Computed values

r2SCAN predicts that an O atom (bonded to 2 In and 1 Ga; 2.95 Å from the defect) at interstitial H (charge -1; as a hydroxyl; nearest metals Zn at 2.4 Å, In at 2.7 Å, In at 2.8 Å, Zn at 2.9 Å and In at 2.9 Å) in reduced-density amorphous InGaZnO<sub>4</sub> (ρ = 4.75 g cm⁻³) (remark: such values missed their lab check; a learned potential made the glass; metals trap two of the electrons, and in HSE06 such forms are almost never as stable as charge +1; includes a lasting rearrangement of the glass) has a ¹⁷O C_Q of 5.19 MHz and a η (EFG) of 0.77.